Calculations on Sb4Se3S3 (#11) with r2SCAN+rVV10 yield an rms displacement u_rms of Sb along [100] at T = 298 K of 0.143 Å, an rms displacement of Sb along the b axis at 298 K of 0.119 Å, a u_rms,∥c(Sb, 298 K) of 0.128 Å, an rms displacement u_rms of Se along [100] at T = 298 K of 0.117 Å, an rms displacement of Se along the b axis at 298 K of 0.113 Å and a u_rms,∥c(Se, 298 K) of 0.123 Å. With r2SCAN, we obtain for rhombohedral β-cuprous thiocyanate a u_rms,∥c(S, 298 K) of 0.098 Å and a r.m.s. amplitude of thermal vibration of S transverse to the c-axis at T = 298 K of 0.129 Å. Calculations on CdZnSeS (P3m1) with r2SCAN yield a u_rms,∥c(Cd, 298 K) of 0.125 Å, a r.m.s. amplitude of thermal vibration of Cd transverse to the c-axis at T = 298 K of 0.129 Å, a u_rms,∥c(Zn, 298 K) of 0.116 Å, a r.m.s. amplitude of thermal vibration of Zn transverse to the c-axis at T = 298 K of 0.119 Å, a u_rms,∥c(Se, 298 K) of 0.104 Å and a r.m.s. amplitude of thermal vibration of Se transverse to the c-axis at T = 298 K of 0.102 Å. Calculations on RbAuBr3 (#12) with r2SCAN+rVV10 yield an rms displacement u_rms of Br along [100] at T = 298 K of 0.181 Å, an rms displacement of Br along the b axis at 298 K of 0.185 Å and a u_rms,∥c(Br, 298 K) of 0.201 Å. With r2SCAN, we obtain for NaSr3BiO6 (R-3c) a u_rms,∥c(Na, 298 K) of 0.080 Å, a r.m.s. amplitude of thermal vibration of Na transverse to the c-axis at T = 298 K of 0.118 Å, a u_rms,∥c(Sr, 298 K) of 0.080 Å, a r.m.s. amplitude of thermal vibration of Sr transverse to the c-axis at T = 298 K of 0.083 Å, a u_rms,∥c(Bi, 298 K) of 0.060 Å and a r.m.s. amplitude of thermal vibration of Bi transverse to the c-axis at T = 298 K of 0.061 Å. With r2SCAN+U, we obtain for CrO(PO4) (#62) an rms displacement u_rms of O along [100] at T = 298 K of 0.120 Å, an rms displacement of O along the b axis at 298 K of 0.107 Å and a u_rms,∥c(O, 298 K) of 0.107 Å. With r2SCAN+U, we obtain for anhydrous chrome alum (#147) a u_rms,∥c(K, 298 K) of 0.168 Å, a r.m.s. amplitude of thermal vibration of K transverse to the c-axis at T = 298 K of 0.140 Å, a u_rms,∥c(Cr, 298 K) of 0.095 Å, a r.m.s. amplitude of thermal vibration of Cr transverse to the c-axis at T = 298 K of 0.069 Å, a u_rms,∥c(S, 298 K) of 0.092 Å and a r.m.s. amplitude of thermal vibration of S transverse to the c-axis at T = 298 K of 0.075 Å. Calculations on KHC3O2 (#14) with r2SCAN yield an rms displacement u_rms of K along [100] at T = 298 K of 0.162 Å, an rms displacement of K along the b axis at 298 K of 0.149 Å, a u_rms,∥c(K, 298 K) of 0.155 Å, an rms displacement u_rms of H along [100] at T = 298 K of 0.241 Å, an rms displacement of H along the b axis at 298 K of 0.193 Å and a u_rms,∥c(H, 298 K) of 0.166 Å. Calculations on ScAl3N4 (#8) with r2SCAN yield an rms displacement u_rms of Sc along [100] at T = 298 K of 0.065 Å, an rms displacement of Sc along the b axis at 298 K of 0.058 Å, a u_rms,∥c(Sc, 298 K) of 0.058 Å, an rms displacement u_rms of Al along [100] at T = 298 K of 0.061 Å, an rms displacement of Al along the b axis at 298 K of 0.060 Å and a u_rms,∥c(Al, 298 K) of 0.059 Å. With r2SCAN, we obtain for Cs2KRh(CN)6 (#14) an rms displacement u_rms of Cs along [100] at T = 298 K of 0.214 Å, an rms displacement of Cs along the b axis at 298 K of 0.190 Å, a u_rms,∥c(Cs, 298 K) of 0.233 Å, an rms displacement u_rms of K along [100] at T = 298 K of 0.179 Å, an rms displacement of K along the b axis at 298 K of 0.163 Å and a u_rms,∥c(K, 298 K) of 0.176 Å. With r2SCAN+rVV10, we obtain for Ba2GaGeN (P21/m) an rms displacement u_rms of Ba along [100] at T = 298 K of 0.101 Å, an rms displacement of Ba along the b axis at 298 K of 0.104 Å, a u_rms,∥c(Ba, 298 K) of 0.102 Å, an rms displacement u_rms of Ga along [100] at T = 298 K of 0.090 Å, an rms displacement of Ga along the b axis at 298 K of 0.093 Å and a u_rms,∥c(Ga, 298 K) of 0.110 Å. Calculations on zinc monoxide (#160) with r2SCAN yield a u_rms,∥c(Zn, 298 K) of 0.089 Å, a r.m.s. amplitude of thermal vibration of Zn transverse to the c-axis at T = 298 K of 0.087 Å, a u_rms,∥c(O, 298 K) of 0.086 Å and a r.m.s. amplitude of thermal vibration of O transverse to the c-axis at T = 298 K of 0.084 Å. Calculations on hexagonal gallium monophosphide with r2SCAN yield a u_rms,∥c(Ga, 298 K) of 0.081 Å, a r.m.s. amplitude of thermal vibration of Ga transverse to the c-axis at T = 298 K of 0.083 Å, a u_rms,∥c(P, 298 K) of 0.075 Å and a r.m.s. amplitude of thermal vibration of P transverse to the c-axis at T = 298 K of 0.079 Å. Calculations on NaZnAs (#129) with r2SCAN yield a u_rms,∥c(Na, 298 K) of 0.131 Å, a r.m.s. amplitude of thermal vibration of Na transverse to the c-axis at T = 298 K of 0.142 Å, a u_rms,∥c(Zn, 298 K) of 0.117 Å, a r.m.s. amplitude of thermal vibration of Zn transverse to the c-axis at T = 298 K of 0.110 Å, a u_rms,∥c(As, 298 K) of 0.099 Å and a r.m.s. amplitude of thermal vibration of As transverse to the c-axis at T = 298 K of 0.099 Å. With r2SCAN+rVV10, we obtain for Ba6SbP3 (#11) an rms displacement u_rms of Ba along [100] at T = 298 K of 0.130 Å, an rms displacement of Ba along the b axis at 298 K of 0.126 Å, a u_rms,∥c(Ba, 298 K) of 0.125 Å, an rms displacement u_rms of Sb along [100] at T = 298 K of 0.126 Å, an rms displacement of Sb along the b axis at 298 K of 0.113 Å and a u_rms,∥c(Sb, 298 K) of 0.124 Å. With r2SCAN, we obtain for BiGeSbO6 (P312) a u_rms,∥c(Bi, 298 K) of 0.075 Å, a r.m.s. amplitude of thermal vibration of Bi transverse to the c-axis at T = 298 K of 0.079 Å, a u_rms,∥c(Ge, 298 K) of 0.072 Å, a r.m.s. amplitude of thermal vibration of Ge transverse to the c-axis at T = 298 K of 0.058 Å, a u_rms,∥c(Sb, 298 K) of 0.067 Å and a r.m.s. amplitude of thermal vibration of Sb transverse to the c-axis at T = 298 K of 0.055 Å. Calculations on AgBi2Se3Cl (#11) with r2SCAN+rVV10 yield an rms displacement u_rms of Se along [100] at T = 298 K of 0.114 Å, an rms displacement of Se along the b axis at 298 K of 0.104 Å, a u_rms,∥c(Se, 298 K) of 0.108 Å, an rms displacement u_rms of Cl along [100] at T = 298 K of 0.141 Å, an rms displacement of Cl along the b axis at 298 K of 0.133 Å and a u_rms,∥c(Cl, 298 K) of 0.139 Å. With r2SCAN+rVV10, we obtain for AgPb2Br5 (C2/c) an rms displacement u_rms of Br along [100] at T = 298 K of 0.144 Å, an rms displacement of Br along the b axis at 298 K of 0.159 Å and a u_rms,∥c(Br, 298 K) of 0.152 Å. Calculations on RbSbBrF3 (#2) with r2SCAN yield an rms displacement u_rms of Rb along [100] at T = 298 K of 0.150 Å, an rms displacement of Rb along the b axis at 298 K of 0.173 Å, a u_rms,∥c(Rb, 298 K) of 0.164 Å, an rms displacement u_rms of Sb along [100] at T = 298 K of 0.134 Å, an rms displacement of Sb along the b axis at 298 K of 0.152 Å and a u_rms,∥c(Sb, 298 K) of 0.140 Å. Calculations on aluminium selenate (#148) with r2SCAN yield a u_rms,∥c(Al, 298 K) of 0.075 Å, a r.m.s. amplitude of thermal vibration of Al transverse to the c-axis at T = 298 K of 0.073 Å, a u_rms,∥c(Se, 298 K) of 0.073 Å, a r.m.s. amplitude of thermal vibration of Se transverse to the c-axis at T = 298 K of 0.067 Å, a u_rms,∥c(O, 298 K) of 0.108 Å and a r.m.s. amplitude of thermal vibration of O transverse to the c-axis at T = 298 K of 0.101 Å. With r2SCAN+rVV10, we obtain for Ba3Ag2Zn2P4 (P-3m1) a u_rms,∥c(P, 298 K) of 0.108 Å and a r.m.s. amplitude of thermal vibration of P transverse to the c-axis at T = 298 K of 0.087 Å. Calculations on BeCdSn2As4 (I-42m) with r2SCAN+rVV10 yield a u_rms,∥c(As, 298 K) of 0.095 Å and a r.m.s. amplitude of thermal vibration of As transverse to the c-axis at T = 298 K of 0.095 Å. With r2SCAN+rVV10, we obtain for LaBiIn2Te4 (#10) an rms displacement u_rms of La along [100] at T = 298 K of 0.121 Å, an rms displacement of La along the b axis at 298 K of 0.098 Å, a u_rms,∥c(La, 298 K) of 0.131 Å, an rms displacement u_rms of Bi along [100] at T = 298 K of 0.157 Å, an rms displacement of Bi along the b axis at 298 K of 0.140 Å and a u_rms,∥c(Bi, 298 K) of 0.166 Å. With r2SCAN, we obtain for BaNpO4(OH)·H2O (#2) an rms displacement u_rms of Ba along [100] at T = 298 K of 0.096 Å, an rms displacement of Ba along the b axis at 298 K of 0.108 Å, a u_rms,∥c(Ba, 298 K) of 0.095 Å, an rms displacement u_rms of Np along [100] at T = 298 K of 0.085 Å, an rms displacement of Np along the b axis at 298 K of 0.091 Å and a u_rms,∥c(Np, 298 K) of 0.085 Å.